First-principles data

When BiSn₄PTe₄ (space group R3m, #160) is calculated with DFT-r2SCAN, the enthalpy of formation is -0.18 eV atom⁻¹.
When tetragonal PbTiO₃ (space group P4mm, #99) is calculated with r²SCAN+rVV10, the bulk modulus K is 90 GPa. Experimentally, it has a bulk modulus of 82.4 GPa (tetragonal perovskite, 298 K, Birch-Murnaghan fit with K0' fixed at 4, high-pressure X-ray diffraction).
When Fe₂GaAl₂Te₂ (space group P-3m1, #164) is calculated with DFT-r2SCAN (remark: the magnetic order is undecided), the net magnetic moment μ is 0.00 μB/atom.
We ran DFT-r2SCAN on CsRb₅BaSi₈O₂₀ (space group P1, #1) and found that its atomic volume is 16.7 Å^3/atom.
We ran Boltzmann equation in PET-MAD, on a structure that the potential relaxed and DFT didn't on PtP₂ (space group Pa-3, #205) (temperature: 300) and found that its wave-like tunneling fraction of κ_L at 300 K from the Boltzmann transport equation with a machine learning potential is 0.34 %, its relative weight of the four-phonon channel in the scattering of phonons that carry heat, from MLIP-based Boltzmann transport at 300 K is 6.7 %, its MFP below which phonons contribute 50% of κ_lat at 300 K (ML potential, BTE) is 180.5 nm, its BTE-calculated a-axis lattice thermal conductivity κ_L at T = 300 K using a machine learning potential (MLP) is 47.45 W m⁻¹ K⁻¹, its b-axis lattice thermal conductivity at 300 K (machine-learned interatomic potential, phonon BTE) is 47.45 W m⁻¹ K⁻¹ and its lattice thermal conductivity along the c axis at 300 K (BTE, MLIP) is 47.45 W m⁻¹ K⁻¹. As measured, PtP2 (Pa-3) has a thermal conductivity of 0.26 W/(cm K) (polycrystal, 300 K, hot-pressed) and a thermal conductivity of 0.26 W/(cm K), or 26 W/(m K) (polycrystal, 300 K, hot-pressed sample).
We ran DFT-r2SCAN on Cs₃InSb₂ (space group C2/m, #12) and found that its bulk modulus K is 10 GPa.
We ran DFT-HSE06 on ordered CdSe₀.₂₅S₀.₇₅ (space group P-4m2, #115) and found that its calculated band gap is 1.91 eV.
When V₂MoC₃ (space group P6₃/mmc, #194) is calculated with DFT-r2SCAN, the shear modulus is 247 GPa and the Young's modulus is 594 GPa.
When MgCoRhS₄ (space group Imma, #74) is calculated with DFT-r2SCAN, the mass per unit volume is 4.25 g/cm3, the energy relative to competing phases is 54 meV per atom and the cohesive energy per atom is 4.22 eV atom⁻¹.
When OF (space group C2, #5) is calculated with DFT-HSE06, the calculated band gap is 5.11 eV.
We ran DFT-r2SCAN on NdHf₃F₁₅ (space group R3m, #160) and found that its atomic volume is 13.9 Å^3/atom.
We ran DFT-r2SCAN on CuInSeS (space group Pmm2, #25) (temperature: 300) and found that its largest eigenvalue of κ_lat (r2SCAN, phonon BTE, T = 300 K) is 9.31 W m⁻¹ K⁻¹, its mean κ_lat at 300 K with no phonon–isotope scattering (r2SCAN phonon BTE) is 8.21 W m⁻¹ K⁻¹, its Γ_4ph/Γ_total of heat-carrying phonons (r2SCAN, 300 K) is 23 %, its r2SCAN BTE mean free path Λ_50 at 50% thermal conductivity accumulation at 300 K is 253.9 nm, its lattice thermal conductivity along the a axis at 300 K from the Boltzmann transport equation with r2SCAN is 9.31 W m⁻¹ K⁻¹ and its lattice thermal conductivity along the b axis at 300 K (BTE, r2SCAN) is 8.40 W m⁻¹ K⁻¹.
We ran r²SCAN+U+rVV10 on güggenite (Cu₂MgO₃) and found that its enthalpy of formation is -1.55 eV atom⁻¹.
When Mg₂W₃O₈ (space group Cm, #8) is calculated with DFT-r2SCAN, the mass per unit volume is 8.34 g/cm3, the energy relative to competing phases is 96 meV per atom and the cohesive energy per atom is 6.20 eV atom⁻¹.
We ran DFT-r2SCAN on Sc₃BN (space group R-3m, #166) (remark: the magnetic order is undecided) and found that its maximum local magnetic moment is 0.09 Bohr magnetons, its μ_0M is 0.03 T, its magnitude of the spin polarization at the Fermi level is 3 % and its min(E_non-FM) − E_FM is 1 meV per magnetic atom.
We ran DFT-r2SCAN on a (0 1 2)-oriented Sc₆Ag₅ surface (space group Immm, #71) and found that its E_vac − E_F is 3.15 eV.